DFT results

lanthanum and yttrium co-doped monoclinic HfO$_2$ (P21/c) on 3.12% and 3.12% of cation sites respectively, with 1.56% of O sites vacant for charge compensation, stress-free, Hf$_{30}$LaYO$_{63}$ SQS supercell, one configuration by LDA => mean static dielectric constant at fixed strain 17.8, minimum principal static dielectric constant (clamped, constant strain) 14.9, intermediate principal value of the clamped static dielectric tensor 18.6, maximum principal static dielectric constant, strain-clamped 19.9
one H atom captured in an O vacancy in a-InSnZnO_x (In:Sn:Zn = 1:1:1), H bound to a pair of In atoms at distances of 1.87 and 1.99 Å, q = +1, no O closer to H than the one at 2.58 Å by r2SCAN (remark: a learned potential made the glass; this method's wavenumbers just missed their lab check) => highest H vibrational frequency in the harmonic approximation 1474 1/cm, QTAIM charge of H -0.48 e
amorphous In-Ga oxide (In:Ga = 3:1), O atom (bonded to 2 In and 1 Ga; 3.52 Å from the defect) at interstitial H (charge -1; as H on metal; nearest metals Ga at 1.6 Å, In at 2.4 Å, In at 3.1 Å, In at 3.3 Å and Ga at 3.6 Å) by r2SCAN (remark: such values missed their lab check; a learned potential made the glass; usually not the lowest form at this charge; includes a lasting rearrangement of the glass; the sign means little, as η is near 1) => ¹⁷O quadrupolar coupling constant C_Q -4.34 MHz, asymmetry parameter η of the electric field gradient tensor 0.92
reaction hfac* → CF2C(O)CHC(CF3)O* + F* on Al/Cu-terminated θ-CuAl2(101), hfac: hexafluoroacetylacetonate by optB88-vdW//rev-vdW-DF2 (remark: not checked against measurements; the surface itself rearranges) => reaction energy relative to isolated adsorbed species, without coadsorbate interactions -1.32 eV
transition state of the gas-phase ligand metathesis of WH$_2$Br$_3$ with AlH$_3$ yielding WH$_3$Br$_2$ and AlH$_2$Br, doublet pathway by ωB97X-D3(BJ) => W···Br separation in the bond undergoing cleavage 2.47 Å, bond order (Mayer) of the W–Br bond undergoing cleavage 0.93, Al···H separation in the bond undergoing cleavage 1.71 Å, bond order (Mayer) of the Al–H bond undergoing cleavage 0.43, W-H distance (forming bond) 1.84 Å, Mayer's bond order for the nascent tungsten-hydrogen bond 0.49
amorphous Ga-Zn oxide (Ga:Zn = 1:1), O atom (bonded to 2 Ga and 1 Zn; 2.44 Å from the defect) at an O vacancy holding one H (charge -1; as H on metal; the missing O was bonded to 2 Ga and 1 Zn; nearest metals Ga at 1.2 Å, Ga at 1.8 Å, Zn at 2.1 Å, Ga at 3.4 Å and Ga at 3.7 Å) by r2SCAN (remark: not checked against measurements; a learned potential made the glass; metals trap two of the electrons; without the cell's charged background, about 0.2 eV higher per unit of positive charge; with the core hole its sign may differ) => O 1s XPS binding energy shift (initial-state approximation) referenced to the mean of all O sites in the defect-free film -0.05 eV, initial-state O 1s core-level shift (CLS) from the same atom's binding energy in the pristine structure 0.00 eV
single interstitial Ti atom in a-Si$_4$O$_5$N$_2$, E$_F$ = (E$_{VBM}$ + E$_{CBM}$)/2 by HSE06 on r²SCAN geometries (remark: not checked against measurements; a learned potential made the glass; no lower charge was tried) => charge state with the lowest formation energy 0.00 e
amorphous InGaZnO_x (In/Ga/Zn molar ratio 2/1/3), O atom (bonded to 1 In and 2 Zn at 1.83 to 2.08 Å), melt-quench model no. 7, without defects by LAK on r²SCAN geometries (remark: such values missed their lab check; a learned potential made the glass) => ¹⁷O quadrupolar coupling constant C_Q 3.85 MHz